DFT results

Formula; Symmetry; Theory; Remark; Energy of mixing ΔE_mix (reference states: CaAgPb2 and CaAuPb2, both in space group P4/nmm) [meV atom⁻¹]
Ca4AgAu3Pb8; I-42m; BEEF-vdW; doubtful: it includes the strain energy of another functional's geometry; 0.415